Simulation summary

[r²SCAN] 4H-ZnS (P63mc), started as P63mc (form 2): E − E(P63mc, form 1) = 0.87 meV per atom